With r2SCAN, we obtain for a tantalum atom occupying a silicon lattice site in β-Si3N4 (charge +1, atom: N with 2 Si at 1.75 Å and 1 Ta at 1.92 Å, 1.9 Å from the defect) a ground-state q_Bader(N) of -1.99 e and a change in N Bader charge relative to the perfect crystal of 0.32 e.